{"compound": "Ba2La4As3N2", "space_group": "I4/mmm", "system": "neutral vacancy on the As sublattice (VAs) (8-fold site), 33-atom supercell, referenced to the pure elements", "method": "PBEsol", "E_form [eV]": 3.82}
{"compound": "Ta-Nb compound Ta11Nb", "space_group": "Cmmm", "system": "Pb incorporated on the Ta sublattice (PbTa) (site 2 of 5), Pb doping level: 9.09%", "method": "r²SCAN+SOC", "density of states within about 0.4 eV of the Fermi energy [states/eV per atom]": 0.923}